DFT results

| Formula | Symmetry | Method | ΔHf [eV/atom] |
|---|---|---|---|
| Sr2ZrPt4Ga3 | No. 115 | DFT-r2SCAN | -0.9 |